First-principles data

We ran PET-OMat-S (machine-learned potential) on Rh<sub>2</sub>ZnNiBi<sub>8</sub> [#139] and found that its bulk modulus B is 63 GPa.

We ran SevenNet-l3i5 (machine-learned potential) on Lu<sub>2</sub>SSe<sub>2</sub> [#5] and found that its bulk modulus B is 45 GPa.

When Y<sub>4</sub>H<sub>11</sub>F [#8] is calculated with GGA-PBEsol, the bulk modulus B is 90 GPa.

When SrCu<sub>3</sub>Ge<sub>4</sub>O<sub>12</sub> [#204] (on the lattice of SrCu3Sn4O12) is calculated with MACE-MPA-0 (machine-learned potential), the bulk modulus B is 81 GPa.

When Pd<sub>2</sub>Si<sub>3</sub> [#194] is calculated with GGA-PBEsol, the bulk modulus B is 153 GPa.

We ran SevenNet-l3i5 (machine-learned potential) on CsMg2Cu2As3 [Pmmm] and found that its bulk modulus B is 31 GPa.

When MgGeSe2 [P4/mmm] is calculated with GGA-PBEsol, the bulk modulus B is 66 GPa.

When Ti<sub>2</sub>Ru<sub>2</sub>CoCuAl<sub>2</sub> [#115] is calculated with GGA-PBEsol, the bulk modulus B is 200 GPa.